Calculated properties

At the r²SCAN level, YTlSeTe (space group P6̄m2) shows a theoretical smallest direct gap of 2.177 eV.
According to r2SCAN0, BaHfSb₂O₈ (space group C2/m) has a theoretical smallest direct gap of 5.473 eV.